Calculated properties

yttrium rhodium silicide Y2RhSi2 (C2/m, no. 12), (010) face, Y2RhSi2-terminated, with Y2RhSi2 beneath
functional: r²SCAN
surface energy σ: 1.8 J m⁻²